Simulation summary

rutile stannic oxide, complex of tin-site antimony and tin-site zinc, charge 0, spin 1/2, about Cs symmetry, nucleus: Sn with 6 O at 2.00 to 2.13 Å, 2.13 Å from the atom with the most spin
functional: hybrid DFT (HSE06)
remark: the isotropic part lacks core polarization
Fermi contact term of the ¹¹⁹Sn hyperfine interaction: 145 MHz
¹¹⁹Sn dipolar hyperfine coupling T (A∥ = a_iso + 2T): 5.51 MHz